{"compound": "Sc4TiN5", "space_group": "I4/mmm, tetragonal", "system": "(110) slab, slab thickness = 8.8 Å", "method": "HSE06", "DOS within ~0.2 eV of EF [states/eV per atom]": 0.111}
{"compound": "TiIrAl2", "system": "thin film exposing the (100) face, approximately 8 Å thick, with Pt on the outermost Al sites", "method": "r2SCAN", "DOS within ~0.2 eV of EF [states/eV per atom]": 0.463}
{"compound": "Zr4AuAg", "space_group": "P4/mmm, tetragonal", "system": "(110) slab, slab thickness = 9.2 Å", "method": "MS-B86bl", "DOS within ~0.2 eV of EF [states/eV per atom]": 1.389}
{"compound": "Bi2Te3-type diindium tritelluride", "system": "ultrathin sheet, 2-layer stack", "method": "r2SCAN", "DOS within ~0.2 eV of EF [states/eV per atom]": 0.315}
{"compound": "Mg2Rh", "space_group": "Cmcm, orthorhombic", "system": "(010) slab, slab thickness = 13.6 Å", "method": "WC", "DOS within ~0.2 eV of EF [states/eV per atom]": 0.301}
{"compound": "CoPdNi3", "space_group": "R3m, rhombohedral", "system": "(11-20) slab, slab thickness = 7.6 Å", "method": "r2SCAN", "DOS within ~0.2 eV of EF [states/eV per atom]": 0.952, "degree of spin polarisation around EF [%]": -68.78, "maximum local spin moment [μB]": 2.104}
{"compound": "CaY8", "space_group": "I4/mmm, tetragonal", "system": "(110) slab, slab thickness = 22.6 Å", "method": "LDA", "DOS within ~0.2 eV of EF [states/eV per atom]": 1.859}
{"compound": "YMnSiN", "system": "thin film exposing the (100) face, around 7 Å in thickness, indices relative to the ordered structure's axes, outermost Mn exchanged for Fe", "method": "PBEsol", "DOS within ~0.2 eV of EF [states/eV per atom]": 0.457, "degree of spin polarisation around EF [%]": -14.76, "maximum local spin moment [μB]": 1.726}
{"compound": "TiAg2", "space_group": "P6/mmm, hexagonal", "system": "(10-11) slab, slab thickness = 4.5 Å", "method": "rev-vdW-DF2", "DOS within ~0.2 eV of EF [states/eV per atom]": 1.125}
{"compound": "Ti2CoZn", "space_group": "P4/mmm, tetragonal", "method": "PBEsol", "DOS within ~0.2 eV of EF [states/eV per atom]": 0.915, "average electron speed at the Fermi level [10⁵ m/s]": 2.588}
{"compound": "ScTiGe4", "system": "(010) film, about 9 Å thick (on the ordered crystal's own axes)", "method": "HSE06", "DOS within ~0.2 eV of EF [states/eV per atom]": 0.467}
{"compound": "Fe3Pt2", "system": "(001) film, about 9 Å thick ({100} on the underlying cubic axes), with Mn for the outermost Fe", "method": "r2SCAN", "DOS within ~0.2 eV of EF [states/eV per atom]": 0.590, "degree of spin polarisation around EF [%]": -42.14, "maximum local spin moment [μB]": 4.125}